Crystal & System & Method & Remark & Energy change on moving the solute from a substitutional site in bulk NiAl to the segregation site [eV] \\
\hline
Zr substituting for Ni at the Σ3 (111)[1-10] symmetric tilt grain boundary in CsCl-type NiAl & substituting for Ni 1.2 Å from the boundary plane, one solute atom per 0.57 nm² & r2SCAN & not checked against measurements & -0.25 \\